Computed values

We ran r²SCAN on HSE06 geometries on Fe on Y's site in cubic Y2O3 [Ia-3] (charge 0, spin 5/2, on the Y site with 6 O at a mean 2.28 Å, about S6 symmetry, nucleus: Y with 6 O at 2.24 to 2.34 Å, 3.97 Å from the atom with the most spin, mean of 6 alike) (remark: hardly checked against measurements for such a metal; the isotropic part lacks core polarization) and found that its isotropic ⁸⁹Y hyperfine coupling a is -0.62 MHz and its axial ⁸⁹Y hyperfine coupling b (A∥ = a + 2b) is -0.12 MHz. When F_O–Y_Hf in monoclinic HfO2 [P2_1/c] (charge -1, spin 1/2, on the O site with 3 Hf at a mean 2.08 Å, about C1 symmetry, nucleus: Y with 6 O at 2.15 to 2.33 Å and 1 F at 2.24 Å, part of the defect, 4.22 Å from the atom with the most spin) is calculated with PBEsol on HSE06 geometries (remark: hardly checked against measurements for such a metal; the isotropic part lacks core polarization), the isotropic ⁸⁹Y hyperfine coupling a is 0.07 MHz and the axial ⁸⁹Y hyperfine coupling b (A∥ = a + 2b) is 0.03 MHz. When Y on Al's site next to Zn on Al's site in wurtzite AlN [P63mc] (charge +1, spin 1, about C1 symmetry, nucleus: Y with 5 N at 2.14 to 2.86 Å, part of the defect, 2.18 Å from the atom with the most spin) is calculated with DD-PBE0 on HSE06 geometries (remark: the isotropic part lacks core polarization), the isotropic ⁸⁹Y hyperfine coupling a is -11.3 MHz and the axial ⁸⁹Y hyperfine coupling b (A∥ = a + 2b) is -5.57 MHz. We ran PBEsol on HSE06 geometries on Al_Zr–Y_Zr in HfZrO4 [Pc] (polar orthorhombic phase, Hf and Zr in alternate (001) planes, charge -1, spin 1/2, about C1 symmetry, nucleus: Y with 8 O at 2.14 to 3.04 Å, part of the defect, 2.58 Å from the atom with the most spin) (remark: this charge is never the stable one; the isotropic part lacks core polarization) and found that its isotropic ⁸⁹Y hyperfine coupling a is 0.96 MHz and its axial ⁸⁹Y hyperfine coupling b (A∥ = a + 2b) is -0.88 MHz. When Hf_La–Y_La in hexagonal La2O3 [P-3m1] (charge 0, spin 1/2, about C1 symmetry, nucleus: Y with 5 O at 2.22 to 2.43 Å, part of the defect, 3.58 Å from the atom with the most spin) is calculated with HSE06 (remark: the isotropic part lacks core polarization), the isotropic ⁸⁹Y hyperfine coupling a is -0.31 MHz and the axial ⁸⁹Y hyperfine coupling b (A∥ = a + 2b) is -1.21 MHz. We ran PBEsol on HSE06 geometries on N on O's site next to Y on Ti's site in anatase TiO2 [I41/amd] (charge -1, spin 1/2, about C2v symmetry, nucleus: Y with 5 O at 2.12 to 2.24 Å and 1 N at 2.34 Å, part of the defect, 2.34 Å from the atom with the most spin) (remark: this charge is never the stable one; the isotropic part lacks core polarization) and found that its isotropic ⁸⁹Y hyperfine coupling a is 1.95 MHz and its axial ⁸⁹Y hyperfine coupling b (A∥ = a + 2b) is -0.69 MHz. When the point defect Y_Zr in monoclinic ZrO2 (charge +1, spin 1, about C1 symmetry, nucleus: Y with 7 O at 2.17 to 2.37 Å, part of the defect, 2.37 Å from the atom with the most spin) is calculated with PBEsol on HSE06 geometries (remark: a lower, rearranged state exists; the isotropic part lacks core polarization), the isotropic ⁸⁹Y hyperfine coupling a is 2.19 MHz and the axial ⁸⁹Y hyperfine coupling b (A∥ = a + 2b) is -0.21 MHz. When F_O–Y_Hf in tetragonal HfSiO4 [I4_1/amd] (charge -1, spin 1/2, about Cs symmetry, nucleus: Y with 7 O at 2.20 to 2.37 Å and 1 F at 2.34 Å, part of the defect, 4.19 Å from the atom with the most spin) is calculated with HSE06 (remark: this charge is never the stable one; the isotropic part lacks core polarization), the isotropic ⁸⁹Y hyperfine coupling a is -0.07 MHz and the axial ⁸⁹Y hyperfine coupling b (A∥ = a + 2b) is -0.02 MHz. We ran r²SCAN on HSE06 geometries on Y on Zr's site in ZrSiO4 [I41/amd] (charge 0, spin 1/2, about C1 symmetry, nucleus: Y with 8 O at 2.22 to 2.39 Å, part of the defect, 4.83 Å from the atom with the most spin) (remark: the defect's images may have set the spin's place; the isotropic part lacks core polarization) and found that its isotropic ⁸⁹Y hyperfine coupling a is -1.79 MHz and its axial ⁸⁹Y hyperfine coupling b (A∥ = a + 2b) is -0.94 MHz. We ran r²SCAN on HSE06 geometries on Ca on Al's site next to Y on Al's site in alpha-Al2O3 [R-3c] (charge 0, spin 1/2, about C1 symmetry, nucleus: Y with 8 O at 2.07 to 3.00 Å, part of the defect, 4.13 Å from the atom with the most spin) (remark: the isotropic part lacks core polarization) and found that its isotropic ⁸⁹Y hyperfine coupling a is -10.7 MHz and its axial ⁸⁹Y hyperfine coupling b (A∥ = a + 2b) is -5.08 MHz.